formula; system; functional; remark; result
Lu-doped layered hexagonal Al₀.₆₇Sc₀.₃₃N (2.08% of cation sites, layers held flat); no applied stress, one SQS realization with cell contents Al₃₁Sc₁₆LuN₄₈; r2SCAN+rVV10; -; "mean net Bader charge of Al 2.51 e; mean net Bader charge of Sc 1.88 e; mean net Bader charge of Lu 1.90 e; mean net Bader charge of N -2.29 e"
Al/Ge co-doped ZrO₂ (6.25/3.12 cat.%, antipolar o-phase, Pbca) with 1.56% of its O sites vacant for charge balance; no applied stress, one SQS realization with cell contents Zr₂₉Al₂GeO₆₃; r2SCAN+rVV10; -; "mean net Bader charge of Al 2.60 e; mean net Bader charge of Zr 2.69 e; mean net Bader charge of Ge 2.46 e; mean net Bader charge of O -1.36 e"
layered hexagonal (held flat) AlN with Y on 16.7% of the cation sites; clamped to the wurtzite phase's (0001) plane at +3% biaxial strain, one quasi-random Al40Y8N48 cell; r2SCAN+rVV10; -; "mean net Bader charge of Al 2.51 e; mean net Bader charge of Y 1.95 e; mean net Bader charge of N -2.42 e"
wurtzite Al₀.₇₅Sc₀.₂₅N with zirconium substituted on 6.25% of cation sites and a compensating cation-vacancy concentration of 2.08% of cation sites; (0001) film, biaxial strain ε = +1%, one quasi-random cation arrangement in an Al₃₂Sc₁₂Zr₃N₄₈ cell; r2SCAN+rVV10; -; "mean net Bader charge of Al 2.49 e; mean net Bader charge of Sc 1.89 e; mean net Bader charge of Zr 2.33 e; mean net Bader charge of N -2.28 e"
tetragonal (P42/nmc) phase of Hf₀.₅Zr₀.₅O₂ doped with Al on 6.25% of cation sites, with 1.56% of the O sites vacant for charge compensation; no applied stress, one SQS realization with cell contents Hf₁₅Zr₁₅Al₂O₆₃; r2SCAN+rVV10; -; "mean net Bader charge of Al 2.59 e; mean net Bader charge of Hf 2.73 e; mean net Bader charge of Zr 2.70 e; mean net Bader charge of O -1.37 e"
wurtzite AlN with Si on 6.25% of the cation sites and compensating vacancies on 2.08% of the cation sites; (0001) film at +2% biaxial strain, one quasi-random Al44Si3N48 cell; r2SCAN+rVV10; -; "mean net Bader charge of Al 2.50 e; mean net Bader charge of Si 3.14 e; mean net Bader charge of N -2.49 e"
O-deficient, Al-doped monoclinic HfO₂ (P21/c), 6.25% of cation sites holding Al and 1.56% of O sites empty for charge neutrality; epitaxial constraint: polar phase (001), biaxial strain +2%, orientation of lowest energy for this phase, 1 SQS, Hf₃₀Al₂O₆₃; r2SCAN+rVV10; -; "mean net Bader charge of Al 2.59 e; mean net Bader charge of Hf 2.72 e; mean net Bader charge of O -1.38 e"
O-deficient, Al-doped monoclinic Hf₀.₅Zr₀.₅O₂ (P21/c), 12.5% of cation sites holding Al and 3.12% of O sites empty for charge neutrality; epitaxial constraint: polar phase (111), biaxial strain 0%, orientation of lowest energy for this phase, 1 SQS, Hf₁₄Zr₁₄Al₄O₆₂; r2SCAN+rVV10; the monoclinic phase is strongly distorted; "mean net Bader charge of Al 2.59 e; mean net Bader charge of Hf 2.72 e; mean net Bader charge of Zr 2.68 e; mean net Bader charge of O -1.39 e"
rock salt Al0.75Sc0.25N with Ca on 2.08% of the cation sites and Zr on 2.08% of the cation sites; stress-free, one quasi-random Al34Sc12ZrCaN48 cell; r2SCAN+rVV10; -; "mean net Bader charge of Al 2.52 e; mean net Bader charge of Sc 1.89 e; mean net Bader charge of Ca 1.36 e; mean net Bader charge of Zr 2.39 e; mean net Bader charge of N -2.34 e"
Al₀.₇₅Sc₀.₂₅N, layered hexagonal, buckling suppressed by constraint, Ti dopant on 12.5% and compensating V_cation on 4.17% of cation sites; no applied stress, one SQS realization with cell contents Al₂₈Sc₁₂Ti₆N₄₈; r2SCAN+rVV10; -; "mean net Bader charge of Al 2.51 e; mean net Bader charge of Ti 2.06 e; mean net Bader charge of Sc 1.88 e; mean net Bader charge of N -2.19 e"
wurtzite AlN in which Ca replaces 6.25% of the cations and 2.08% of the N sites are left vacant for charge compensation; no applied stress, one SQS realization with cell contents Al₄₅Ca₃N₄₇; r2SCAN+rVV10; -; "mean net Bader charge of Al 2.49 e; mean net Bader charge of Ca 1.42 e; mean net Bader charge of N -2.48 e"
w-AlN:Sc with Sc at 41.7% of cation sites; (0001) film, biaxial strain ε = +2%, one quasi-random cation arrangement in an Al₂₈Sc₂₀N₄₈ cell; r2SCAN+rVV10; -; "mean net Bader charge of Al 2.49 e; mean net Bader charge of Sc 1.89 e; mean net Bader charge of N -2.24 e"
P6_3mc AlN; (0001) film, ε_xx = ε_yy = -1%; r2SCAN+rVV10; -; "mean net Bader charge of Al 2.50 e; mean net Bader charge of N -2.50 e"
layered hexagonal (held flat) AlN with Sc on 50% of the cation sites; clamped to the wurtzite phase's (0001) plane at -1% biaxial strain, one quasi-random Al24Sc24N48 cell; r2SCAN+rVV10; -; "mean net Bader charge of Al 2.51 e; mean net Bader charge of Sc 1.86 e; mean net Bader charge of N -2.18 e"
wurtzite AlN with 8.33% In on the cation sublattice, the In atoms filling neighboring basal planes in turn; no applied stress or strain, modeled with an Al₄₄In₄N₄₈ cell; r2SCAN+rVV10; -; "mean net Bader charge of Al 2.50 e; mean net Bader charge of In 1.55 e; mean net Bader charge of N -2.42 e"
Y-doped layered hexagonal Al₀.₇₅Sc₀.₂₅N (16.7% of cation sites, layers held flat); in-plane cell vectors of the wurtzite phase's (0001) plane scaled by 0% biaxial strain, one special quasi-random Al₂₈Sc₁₂Y₈N₄₈ cell; r2SCAN+rVV10; -; "mean net Bader charge of Al 2.50 e; mean net Bader charge of Y 1.94 e; mean net Bader charge of Sc 1.86 e; mean net Bader charge of N -2.25 e"
B-doped layered hexagonal AlN (16.7% of cation sites, layers held flat); no applied stress, one SQS realization with cell contents Al₄₀B₈N₄₈; r2SCAN+rVV10; -; "mean net Bader charge of Al 2.52 e; mean net Bader charge of B 2.26 e; mean net Bader charge of N -2.47 e"
w-AlN:La with La at 25% of cation sites; no applied stress, one SQS realization with cell contents Al₃₆La₁₂N₄₈; r2SCAN+rVV10; -; "mean net Bader charge of Al 2.48 e; mean net Bader charge of La 1.80 e; mean net Bader charge of N -2.31 e"
Mg-Hf co-doped wurtzite AlN with 8.33% Mg and 8.33% Hf on the cation sites; no applied stress, one SQS realization with cell contents Al₄₀Mg₄Hf₄N₄₈; r2SCAN+rVV10; -; "mean net Bader charge of Al 2.50 e; mean net Bader charge of Mg 1.69 e; mean net Bader charge of Hf 2.33 e; mean net Bader charge of N -2.42 e"
w-AlN:In with In at 16.7% of cation sites; (0001) film, biaxial strain ε = -2%, one quasi-random cation arrangement in an Al₄₀In₈N₄₈ cell; r2SCAN+rVV10; -; "mean net Bader charge of Al 2.50 e; mean net Bader charge of In 1.55 e; mean net Bader charge of N -2.34 e"
tetragonal (P42/nmc) Hf0.5Zr0.5O2 with Al on 6.25% of the cation sites and compensating vacancies on 1.56% of the O sites; clamped to the polar phase's (111) plane at +1% biaxial strain, in its own lowest orientation, one quasi-random Hf15Zr15Al2O63 cell; r2SCAN+rVV10; the tetragonal cell is distorted, and is tetragonal only on average; "mean net Bader charge of Al 2.59 e; mean net Bader charge of Hf 2.72 e; mean net Bader charge of Zr 2.70 e; mean net Bader charge of O -1.37 e"
zinc blende AlN with Ca on 16.7% of the cation sites and Si on 16.7% of the cation sites; stress-free, one quasi-random Al32Ca8Si8N48 cell; r2SCAN+rVV10; -; "mean net Bader charge of Al 2.48 e; mean net Bader charge of Si 3.11 e; mean net Bader charge of Ca 1.42 e; mean net Bader charge of N -2.41 e"
w-AlN:La with La at 8.33% of cation sites; (0001) film, biaxial strain ε = +1%, one quasi-random cation arrangement in an Al₄₄La₄N₄₈ cell; r2SCAN+rVV10; -; "mean net Bader charge of Al 2.49 e; mean net Bader charge of La 1.82 e; mean net Bader charge of N -2.43 e"
Mg-Zr co-doped wurtzite AlN with 8.33% Mg and 8.33% Zr on the cation sites; (0001) film, biaxial strain ε = +1%, one quasi-random cation arrangement in an Al₄₀Mg₄Zr₄N₄₈ cell; r2SCAN+rVV10; -; "mean net Bader charge of Al 2.50 e; mean net Bader charge of Mg 1.70 e; mean net Bader charge of Zr 2.30 e; mean net Bader charge of N -2.41 e"
Ca-Zr co-doped wurtzite AlN with 25% Ca and 25% Zr on the cation sites; no applied stress, one SQS realization with cell contents Al₂₄Ca₁₂Zr₁₂N₄₈; r2SCAN+rVV10; -; "mean net Bader charge of Al 2.48 e; mean net Bader charge of Ca 1.44 e; mean net Bader charge of Zr 2.25 e; mean net Bader charge of N -2.16 e"
wurtzite Al0.75Sc0.25N with Hf on 6.25% of the cation sites and compensating vacancies on 2.08% of the cation sites; (0001) film at +2% biaxial strain, one quasi-random Al32Sc12Hf3N48 cell; r2SCAN+rVV10; -; "mean net Bader charge of Al 2.49 e; mean net Bader charge of Sc 1.90 e; mean net Bader charge of Hf 2.37 e; mean net Bader charge of N -2.28 e"
w-AlN:Sc with Sc at 25% of cation sites; (0001) film, biaxial strain ε = -3%, one quasi-random cation arrangement in an Al₃₆Sc₁₂N₄₈ cell; r2SCAN+rVV10; -; "mean net Bader charge of Al 2.50 e; mean net Bader charge of Sc 1.87 e; mean net Bader charge of N -2.34 e"
NaCl-type AlN with Er substituting 4.17% of the cations; no applied stress, one SQS realization with cell contents Al₄₆Er₂N₄₈; r2SCAN+rVV10; -; "mean net Bader charge of Al 2.54 e; mean net Bader charge of Er 1.90 e; mean net Bader charge of N -2.51 e"
w-Al₀.₇₅Sc₀.₂₅N:Y with Y at 8.33% of cation sites; (0001) film, biaxial strain ε = +1%, one quasi-random cation arrangement in an Al₃₂Sc₁₂Y₄N₄₈ cell; r2SCAN+rVV10; -; "mean net Bader charge of Al 2.49 e; mean net Bader charge of Y 1.97 e; mean net Bader charge of Sc 1.89 e; mean net Bader charge of N -2.30 e"
monoclinic ZrO₂ of space group P21/c doped with Al (12.5% of cation sites) and Ti (6.25% of cation sites), compensated by vacancies on 3.12% of O sites; no applied stress, one SQS realization with cell contents Zr₂₆Al₄Ti₂O₆₂; r2SCAN+rVV10; -; "mean net Bader charge of Al 2.59 e; mean net Bader charge of Zr 2.68 e; mean net Bader charge of Ti 2.31 e; mean net Bader charge of O -1.36 e"
wurtzite AlN with B on 8.33% of the cation sites and Lu on 8.33% of the cation sites; stress-free, one quasi-random Al40B4Lu4N48 cell; r2SCAN+rVV10; -; "mean net Bader charge of Al 2.50 e; mean net Bader charge of B 2.19 e; mean net Bader charge of Lu 1.91 e; mean net Bader charge of N -2.42 e"
zinc blende AlN with Ca on 8.33% of the cation sites and Si on 8.33% of the cation sites; stress-free, one quasi-random Al40Ca4Si4N48 cell; r2SCAN+rVV10; -; "mean net Bader charge of Al 2.49 e; mean net Bader charge of Si 3.12 e; mean net Bader charge of Ca 1.42 e; mean net Bader charge of N -2.45 e"